| formula | space group | case | functional | remark | classical (Franck-Condon) emission energy for radiative electron capture at charge +1 [eV] | E$_{opt}$ (vertical), hole photoionization to the valence band from charge +1 [eV] |
|---|---|---|---|---|---|---|
| zinc-blende GaAs | F-43m | interstitial Pt, net spin 1 μB at charge +1 and 0 μB at charge 0 | DFT-HSE06 | such energies were too low in their lab check | 0.86 | 0.49 |